## a-SiO2 with a surface OH coverage of 4.1 per nm², reaction O-H* + RuCp2 → O-Ru(C5H5)* + CpH (RuCp2 = bis(cyclopentadienyl)ruthenium) at a full inhibitor layer of bis(dimethylamino)dimethylsilane (bound by SiMe2(NMe2)2 + H* → SiC4H12N* + C2H7N; 2.1 per nm²), less one molecule per cell,, 1.45 nm² slab cell, gas phase at 10 Pa
transition-state theory on optB88-vdW//r²SCAN+rVV10 results
remark: not checked against measurements; one patch of a glass that a learned potential made; the reference layer relaxed to a lower form; the slab has a lower form; with estimated vibrations
log₁₀ of the net reaction rate per surface site (s⁻¹) at 150 °C, side reactions ignored: -16.5
log₁₀ of the net reaction rate per surface site (s⁻¹) at 250 °C, side reactions ignored: -13.4
log₁₀ of the net reaction rate per surface site (s⁻¹) at 350 °C, side reactions ignored: -11.4